Simulation summary

Formula	Space group	Case	Functional	Result
Ca4MgSi2N6	Fddd, orthorhombic	-	r2SCAN	Si a-axis RMS displacement at 298 K 0.062 angstrom; rms displacement of Si along the b axis at 298 K 0.068 angstrom; 298 K rms displacement ⟨u_c²⟩^(1/2) of silicon atoms 0.064 angstrom; N a-axis RMS displacement at 298 K 0.078 angstrom; rms displacement of N along the b axis at 298 K 0.080 angstrom; 298 K rms displacement ⟨u_c²⟩^(1/2) of nitrogen atoms 0.090 angstrom
Tl3SbS3	R3m	electrons	HSE06 + spin-orbit coupling	(PF/τ)_max (300 K, abs(S) ≥ 100 μV/K) 8.2 ×10¹⁰ W/(m K² s)